Calculated properties

Formula, Case, Method, Remark, Result
the aqueous cleavage of the Si-O bond of Si(OSiH3)3-OH (a cluster model of SiO2) by water (helped by NH4⁺), "3 further explicit waters, etchant at 1 mol/L, associative path", PBE0-D3(BJ)/SMD//B3LYP-D4, this method missed its lab check, "Gibbs energy barrier at 25 °C (largest rise from the reactants or any minimum reached first) 85.6 kJ/mol; log10 of the Eyring rate per bond in s⁻¹ (25 °C, 1 mol/L of etchant) -2.2"
V–O bond cleavage in VO(OH)2-OVO(OH)2 (a cluster model of V2O5) by HF2⁻ in aqueous solution, "3 additional explicit water molecules, 1 M etchant, pathway in which the metal first binds the incoming group", LC-ωPBE-D3(BJ)/SMD//B3LYP-D4, "this method missed its lab check; the metal has fewer neighbors than in many solids, so may react far more easily than its film; the metal may hold too few waters; ωB97M-V's barriers on metals are below measured ones; forms with a further bridge, which can be much lower, were left out", "Gibbs energy barrier at 25 °C (largest rise from the reactants or any minimum reached first) 35.9 kJ/mol; log10 of the Eyring rate per bond in s⁻¹ (25 °C, 1 mol/L of etchant) 6.5"
aqueous hydrolysis of the Si–H bond of Si(OSiH3)(SiH3)2–H with the help of NH3 (Si native oxide model cluster), "3 added explicit waters, c(etchant) = 1 mol/L, along the associative path", LC-ωPBE-D3(BJ)/SMD//B3LYP-D4, this method missed its lab check, "Gibbs energy barrier at 25 °C (largest rise from the reactants or any minimum reached first) 64.7 kJ/mol; log10 of the Eyring rate per bond in s⁻¹ (25 °C, 1 mol/L of etchant) 1.5"
Ge-O bond breaking by F⁻(aq) in GeO2 modeled as a Ge(OH)3-OGe(OH)3 cluster, "6 added explicit waters, c(etchant) = 1 mol/L, along the associative path", PBE0-D3(BJ)/SMD//B3LYP-D4, this method missed its lab check, "Gibbs energy barrier at 25 °C (largest rise from the reactants or any minimum reached first) 46.9 kJ/mol; log10 of the Eyring rate per bond in s⁻¹ (25 °C, 1 mol/L of etchant) 4.6"
Zn–S bond cleavage in Zn(OH)(H2O)2-SH (a cluster model of ZnS) by OH⁻ in aqueous solution, "3 additional explicit water molecules, 1 M etchant, hydrolysis", ωB97M-V/SMD//B3LYP-D4, "this method missed its lab check; the metal has fewer neighbors than in many solids, so may react far more easily than its film; the metal may hold too few waters; ωB97M-V's barriers on metals are below measured ones", "Gibbs energy barrier at 25 °C (largest rise from the reactants or any minimum reached first) 58.9 kJ/mol; log10 of the Eyring rate per bond in s⁻¹ (25 °C, 1 mol/L of etchant) 2.5"
combined attack of HF(aq) and H3O⁺(aq) that cleaves the Si–N bond in silicon nitride modeled as the cluster SiF3-NHSi(NH2)3, "with 3 extra water molecules treated explicitly, 1 mol L⁻¹ preassembled etchant, via an associative pathway", r²SCAN-D4/SMD//B3LYP-D4, this method missed its lab check; ωB97M-V's Si-N barriers are far below those from measured etch rates, "Gibbs energy barrier at 25 °C (largest rise from the reactants or any minimum reached first) 32.3 kJ/mol; log10 of the Eyring rate per bond in s⁻¹ (25 °C, 1 mol/L of preassociated etchant) 7.1"
HF attack on a GaCl2(H2O)-OGa(OH)2(H2O) cluster representing Ga2O3 with Ga–O bond rupture in aqueous medium, "3 additional explicit water molecules, 1 M etchant, pathway in which the metal first binds the incoming group", ωB97M-V/C-PCM//B3LYP-D4, "this method missed its lab check; the metal has fewer neighbors than in many solids, so may react far more easily than its film; the metal may hold too few waters; ωB97M-V's barriers on metals are below measured ones; forms with a further bridge, which can be much lower, were left out", "Gibbs energy barrier at 25 °C (largest rise from the reactants or any minimum reached first) 16.7 kJ/mol; log10 of the Eyring rate per bond in s⁻¹ (25 °C, 1 mol/L of etchant) 9.9"
"aqueous reaction Si(NHSiH3)(NH2)2-NHSiH3 + H2F3⁻ (Si–N scission, SiN_x cluster model)", "3 added explicit waters, c(etchant) = 1 mol/L, along the associative path", ωB97M-V/C-PCM//B3LYP-D4, "this method missed its lab check; probably overstates the barrier, as another protonated group would leave first; ωB97M-V's Si-N barriers are far below those from measured etch rates", "Gibbs energy barrier at 25 °C (largest rise from the reactants or any minimum reached first) 53.2 kJ/mol; log10 of the Eyring rate per bond in s⁻¹ (25 °C, 1 mol/L of etchant) 3.5"
Ge–O bond breaking by H3PO4(aq) in the oxide of SiGe modeled as a Ge(OH)3-OSiH3 cluster, "without additional explicit water molecules, etchant 1 mol L⁻¹, associative route other than the lowest path found", LC-ωPBE-D3(BJ)/SMD//B3LYP-D4, this method missed its lab check, Gibbs energy barrier at 25 °C (largest rise from the reactants or any minimum reached first) 51.1 kJ/mol
Ge–Ge bond rupture on OH⁻ attack in aqueous medium (germanium represented by the cluster Ge(GeH3)(OH)F–GeH3), "3 added explicit waters, c(etchant) = 1 mol/L, along the associative path", PBE0-D3(BJ)/SMD//B3LYP-D4, this method missed its lab check; ωB97M-V's barriers for Ge and SiGe are far above those from measured etch rates, "Gibbs energy barrier at 25 °C (largest rise from the reactants or any minimum reached first) 70.6 kJ/mol; log10 of the Eyring rate per bond in s⁻¹ (25 °C, 1 mol/L of etchant) 0.4"
Si-N cleavage by aqueous HF/HCl in a Si(CH3)2(NH2)-NHSiH3 cluster representing SiCN, "with 3 extra water molecules treated explicitly, 1 mol L⁻¹ preassembled etchant, via an associative pathway", ωB97M-V/C-PCM//B3LYP-D4, this method missed its lab check; ωB97M-V's Si-N barriers are far below those from measured etch rates, "Gibbs energy barrier at 25 °C (largest rise from the reactants or any minimum reached first) 37.6 kJ/mol; log10 of the Eyring rate per bond in s⁻¹ (25 °C, 1 mol/L of preassociated etchant) 6.2"
"HO2⁻ cleavage of the Si–N bond in Si(NH2)2(OH)–NH2 (Si3N4 cluster model) in aqueous solution, without O–O bond scission", "3 added explicit waters, c(etchant) = 1 mol/L, along the associative path", LC-ωPBE-D3(BJ)/SMD//B3LYP-D4, this method missed its lab check; ωB97M-V's Si-N barriers are far below those from measured etch rates, "Gibbs energy barrier at 25 °C (largest rise from the reactants or any minimum reached first) 40.6 kJ/mol; log10 of the Eyring rate per bond in s⁻¹ (25 °C, 1 mol/L of etchant) 5.7"